RbCrIO6 [C2] was studied in DFT (r2SCAN), where its largest on-site spin moment (sphere-integrated) equals 1.62 Bohr magnetons.
Within DFT (r2SCAN), Sc3FeGe3 [C2/m] is found to have a largest on-site spin moment (sphere-integrated) of 2.27 Bohr magnetons.
TiFeSi [Amm2] was studied in DFT (r2SCAN), where its largest on-site spin moment (sphere-integrated) equals 2.00 Bohr magnetons and its stabilization energy of the best altermagnetic state over the best competing magnetic state equals -27 meV per magnetic atom.
Within r²SCAN+rVV10, CsPbMgCl6 [P312] is found to have a largest on-site spin moment (sphere-integrated) of 0.19 Bohr magnetons.
Within r²SCAN+rVV10, TaTe2 [R3m] is found to have a largest on-site spin moment (sphere-integrated) of 0.46 Bohr magnetons.
UCoB4 [Pbam] was studied in DFT (r2SCAN), where its largest on-site spin moment (sphere-integrated) equals 1.52 Bohr magnetons and its stabilization energy of the best altermagnetic state over the best competing magnetic state equals -24 meV per magnetic atom.
Within r²SCAN+U, Cu3Fe2(SeO3)6 [P21/c] is found to have a largest on-site spin moment (sphere-integrated) of 3.98 Bohr magnetons, a splitting between spin-up and spin-down bands averaged over the top 1 eV of filled states of 0.016 eV, an average spin splitting within 1 eV above the conduction band minimum of 0.003 eV and a stabilization energy of the best altermagnetic state over the best competing magnetic state of 1.0 meV per magnetic atom.
Mg2InCr3S8 [R-3m] was studied in DFT (r2SCAN), where its largest on-site spin moment (sphere-integrated) equals 2.79 Bohr magnetons.
Sc2MnRu3 [P63/mmc] was studied in DFT (r2SCAN), where its largest on-site spin moment (sphere-integrated) equals 3.18 Bohr magnetons and its stabilization energy of the best altermagnetic state over the best competing magnetic state equals -57 meV per magnetic atom.
CmV(PO4)2 [C2] was studied in r²SCAN+U, where its largest on-site spin moment (sphere-integrated) equals 6.50 Bohr magnetons.
TlAg2OsCl8 [P-1] was studied in r²SCAN+rVV10, where its largest on-site spin moment (sphere-integrated) equals 1.36 Bohr magnetons.
CaBi2RuO8 [P2/m] was studied in DFT (r2SCAN), where its largest on-site spin moment (sphere-integrated) equals 1.34 Bohr magnetons.